oxygen interstitial in melt-quenched amorphous InGaZnO4 (270 K/ps) (averaged over sites) was studied in hybrid DFT (HSE06) (remark: a learned potential made the glass; not checked against measurements, and a related check on crystals missed; the RPA puts such levels lower in energy), where its (2-/0) CTL below the CBM equals 1.04 eV.
the N_O defect in a-In-Ga-O (In/Ga = 3/1) (O site with Ga–O = 1.82 Å and In–O = 2.23, 2.24 Å before defect formation) was studied in HSE06 (relaxed in HSE06) (remark: a learned potential made the glass; not checked against measurements, and a related check on crystals missed; one site in one model), where its (0/+) CTL below the CBM equals 0.44 eV, its (-/0) CTL below the CBM equals 0.58 eV, its (-/+) CTL above the VBM equals 1.80 eV, its (0/+) CTL above the VBM equals 1.87 eV and its (-/0) CTL above the VBM equals 1.73 eV.
oxygen vacancy in amorphous In–Zn–O (In:Zn = 5:1) (N = 174 atoms, sample 7) was studied in HSE06 (relaxed in HSE06) (remark: a learned potential made the glass; not checked against measurements; the RPA puts such levels lower in energy; corrected for the glass's own relaxation), where its CTL (+2/0) depth from the CBM, most stable site at each charge equals -0.80 eV.
substitutional F at the O site in a-InGaZnO with In:Ga:Zn = 2:2:1 (at the oxygen site bound to gallium at 1.87 and 1.90 Å and to indium at 2.33 Å before defect formation) was studied in DFT (r2SCAN) (remark: a learned potential made the glass; not checked against measurements; one site in one model; in a larger cell the conduction band may take its electrons), where its (-/+) CTL below the CBM equals -1.23 eV.
an interstitial O2 in amorphous InGaZnO_x (In:Ga:Zn = 1:3:6) (void-adjacent site where it sits as triplet O2 in charge state 0, neither O bonded to a metal) was studied in DFT (r2SCAN) (remark: a learned potential made the glass; not checked against measurements, and a related check on crystals missed; one site in one model), where its (-/0) CTL below the CBM equals 0.80 eV.
self-trapped holes (a peroxide at charge +2) in amorphous In-Ga-Zn oxide (In:Ga:Zn = 1:3:2) (on atoms within a few Å of an O site at the top of the valence band, originally bonded to Ga at 1.84 Å, Ga at 1.86 Å, Zn at 1.97 Å) was studied in DD-PBE0 (remark: a learned potential made the glass; not checked against measurements, and a related check on crystals missed; one site in one model), where its (0/2+) CTL below the CBM equals 2.54 eV and its (0/2+) CTL above the VBM equals 1.45 eV.
carbon on the boron site in freestanding monolayer h-BN was studied in dielectric-dependent range-separated hybrid r2SCAN (remark: the conduction band edge is a weakly bound state; such values missed their lab check), where its (0/+) CTL below the CBM equals 3.55 eV and its (-/0) CTL below the CBM equals 0.51 eV.
amorphous indium gallium zinc oxide (In:Ga:Zn = 3:2:1 in atomic ratio) with interstitial oxygen (at a site where it rests at charge 0 as a peroxide ion, with O bonded to Ga at 1.93 Å, In at 2.28 Å, and O bonded to In at 2.25 Å) was studied in HISS (remark: a learned potential made the glass; not checked against measurements, and a related check on crystals missed; a single hole may be bound too weakly; one site in one model; a lower form of another sort isn't counted), where its (2-/-) CTL below the CBM equals 2.19 eV and its (2-/-) CTL above the VBM equals 1.24 eV.
N on O's site in amorphous Ga-Zn oxide (Ga:Zn = 5:1) (at an O site originally bonded to Ga at 1.81 Å, Ga at 1.87 Å, Ga at 1.96 Å) was studied in DFT (r2SCAN) (remark: a learned potential made the glass; not checked against measurements, and a related check on crystals missed; the RPA puts such levels lower in energy; one site in one model), where its (-/+) CTL below the CBM equals 1.42 eV.
substitutional F at the O site in a-InGaZnO with In:Ga:Zn = 2:1:2 (at the oxygen site bound to gallium at 1.82 and 1.85 Å and to zinc at 1.98 Å before defect formation) was studied in DD-PBE0 (remark: a learned potential made the glass; not checked against measurements; one site in one model; includes a lasting rearrangement of the glass), where its (-/+) CTL below the CBM equals -0.54 eV.
the N_O defect in a-In-Ga-O (In/Ga = 1/2) (O site with Ga–O = 1.78 Å and In–O = 2.05, 2.12 Å before defect formation) was studied in HISS (remark: a learned potential made the glass; not checked against measurements, and a related check on crystals missed; a single hole may be bound too weakly; one site in one model; includes a lasting rearrangement of the glass), where its (0/+) CTL below the CBM equals 2.95 eV and its (0/+) CTL above the VBM equals 0.83 eV.
interstitial oxygen in amorphous In2O3 (where at net charge 0 the defect is a peroxide dumbbell, its two O ends bound to In at 2.17/2.46/2.46 Å and 2.12/2.22 Å respectively) was studied in DFT (r2SCAN) (remark: a learned potential made the glass; not checked against measurements, and a related check on crystals missed; a single hole may be bound too weakly; one site in one model; includes a lasting rearrangement of the glass), where its (-/0) CTL below the CBM equals 0.20 eV, its (2-/-) CTL below the CBM equals 0.52 eV, its (-/0) CTL above the VBM equals 0.88 eV and its (2-/-) CTL above the VBM equals 0.56 eV.